* NdNi5Sn (P6_3/mmc): r2SCAN electronic density of states at the Fermi level N(EF) 0.67 per eV per atom
* MoTa4 (I4/m): r2SCAN E_form -0.10 eV per atom